Computed values

Sr2Cu2Zn15 (#166) by r2SCAN → Bader volume averaged over Sr sites 18.2 Å3, Bader volume averaged over Cu sites 15.0 Å3, Bader volume averaged over Zn sites 16.1 Å3
Ag8Zn3Ga2 (C2/m) by r2SCAN → Bader volume averaged over Ag sites 19.0 Å3, Bader volume averaged over Zn sites 14.2 Å3, Bader volume averaged over Ga sites 15.6 Å3
LaPt10Bi (#47) by r2SCAN → Bader volume averaged over La sites 19.8 Å3, Bader volume averaged over Pt sites 18.1 Å3, Bader volume averaged over Bi sites 21.5 Å3
Tl3NbSe3S (#160) by r2SCAN+rVV10 → Bader volume averaged over Tl sites 30.0 Å3, Bader volume averaged over Nb sites 15.3 Å3, Bader volume averaged over Se sites 34.0 Å3, Bader volume averaged over S sites 30.7 Å3